Computed values

According to DFT-PBEsol, the (1 0 1) facet of Ni4 Sn2 Sr1 (I4/mcm, #140) (film 5.5 angstroms in thickness) has a D(E) averaged from about 0.2 eV below to about 0.2 eV above EF of 0.843 states/eV per atom.
At the hybrid DFT (HSE06) level, the (10-10) facet of La1 N2 V1 (P3121, #152) (film 6.4 angstroms in thickness) (remark: doubtful: it includes the strain energy of another functional's geometry) shows a surface energy γ of 1.19 J/m^2.